Calculated properties

| Compound | Space group | System | Functional | Result | lab value |
|---|---|---|---|---|---|
| Ir3Ni5 | Cmmm | - | r2SCAN meta-GGA | magnetic moment 0.34 Bohr magnetons per atom | - |
| titanium monoselenide | P63/mmc | - | DFT-LDA | G 86 GPa; elastic modulus (E) 214 GPa | - |
| KPb4Se5 | C2/m | (31-1) surface | r2SCAN+rVV10 | specific surface energy 0.41 J/m^2 | - |
| HfMgBi2O6 | R3 | neutral O vacancy defect (Vac_O) | r2SCAN meta-GGA | vacancy-induced change in total magnetic moment 0.00 μB | - |
| Hf4BaSe8 | R-3m | - | r2SCAN+rVV10 | bulk modulus B 38 GPa | - |
| Co2Si-type dinickel germanide | - | - | r2SCAN meta-GGA | volume 11.6 Å3/atom | - |
| GaBe2CuS4 | I-42m | - | r2SCAN meta-GGA | G 52 GPa; elastic modulus (E) 131 GPa | - |
| KNa2CuO2 | I4mm | neutral O vacancy, O-rich | r2SCAN meta-GGA | energy of formation 4.65 eV | - |
| Na6ZnZr3Si2O24P4(011) slab | P1 | - | r2SCAN+rVV10 | specific surface energy 1.00 J/m^2 | - |
| LaSiO3F | P-62c | - | DD-r2SCANH with spin-orbit coupling | energy by which the lowest direct gap exceeds the band gap with the DD-r2SCANH functional 0.10 eV | - |
| LiZrGa2 | P4/mmm | (311) surface | r2SCAN meta-GGA | WF 3.58 eV | - |
| dicobalt silicide | P-62m | - | r2SCAN meta-GGA | heat of formation -0.25 eV/atom | Co2Si (Pnma): formation enthalpy -28 kcal/mol (298 K) |
| GaSc2Te | Cmcm | - | HSE06 hybrid DFT | calculated energy band gap 0.00 eV | - |
| Hf3Zn4Ga4 | Immm | (110) surface | r2SCAN meta-GGA | specific surface energy 1.30 J/m^2 | - |
| RhNbGe(112) slab | Pnma | - | r2SCAN+rVV10 | WF 4.70 eV | - |
| SmInS3 | R3c | - | r2SCAN+rVV10 | volumetric mass density 4.94 g cm⁻³; E_compound − E_competing phases 98 meV/atom | SmInS3 (orthorhombic, Pbam): density 5.08 g/cm³ (directly measured density) |
| delafossite CuYO2 | R-3m | Co interstitial defect (Co_i) | r2SCAN meta-GGA | change in total magnetic moment of the cell on adding one Co atom 1 μB | - |
| Sc3Tl2Te6 | C2/m | - | r2SCAN meta-GGA | magnetic moment 0.00 Bohr magnetons per atom | - |
| ZrCoSi | Pnma | (112) surface | r2SCAN meta-GGA | specific surface energy 2.20 J/m^2 | - |
| Cu3IrY4(111) slab | Im-3m | - | r2SCAN meta-GGA | specific surface energy 1.32 J/m^2 | - |
| Ga3Co2Ti3 | P4/mmm | - | r2SCAN meta-GGA | heat of formation -0.40 eV/atom | - |
| RuFeEr(011) slab | Imma | - | r2SCAN+rVV10 | WF 3.24 eV | - |
| MgBe2S3 | Cc | Ag on Mg's site | r2SCAN, against HSE06's band edges | acceptor ionization energy 1.56 eV; deepest defect level measured from the nearest band edge 1.56 eV | - |
| AlHg2AgS4 | I-42m | Cu interstitial defect (Cu_i) | the study of a defect (r2SCAN, against HSE06's band edges) | defect formation energy at mid-gap under the most favorable growth conditions 0.35 eV; formation energy of the interstitial with the Fermi level at midgap, referenced to the pure element 0.11 eV | - |
| ordered Mg0.5Cd0.25Zn0.25O | I-42m | - | r2SCAN meta-GGA | G 38 GPa; elastic modulus (E) 102 GPa | - |
| PtGe64 | R-3m | dilute Ga impurity | r2SCAN meta-GGA | solution energy of Ga -0.28 eV; Ga solution enthalpy at saturation 0.15 eV; relaxation volume of the Ga solute 0.2 Å^3 | - |
| Cd3Te2S | P3m1 | - | r2SCAN+rVV10 | bulk modulus B 47 GPa | - |
| Ag3GeP7 | P21/m | - | HSE06 hybrid DFT | valence-band Nv*K* at the HSE06 level 2.2; smallest eigenvalue of the HSE06 hole effective mass tensor 0.36 m0; HSE06 hole effective mass along the heaviest direction 1.07 m0; HSE06 minimum direct VB1–VB2 splitting near the VBM 0.12 eV; assured HSE06 complexity factor for holes 2.2; assured DOS mass md* for holes from HSE06 1.00 m0 | - |
| Ag2MgGeO4 | Pc | - | HSE06 hybrid DFT | heat of formation -1.40 eV/atom | - |
| NbKTeO6(0001) slab | P-31c | - | r2SCAN meta-GGA | IP 5.91 eV | - |
| ferberite (iron tungstate) | - | element: O, u: W 2 | r2SCAN+U with 2 eV on W | O vacancy formation energy E_vac at the surface 5.02 eV | - |
| Ir2MgY2 | P4/mbm | - | r2SCAN meta-GGA | heat of formation -0.68 eV/atom | - |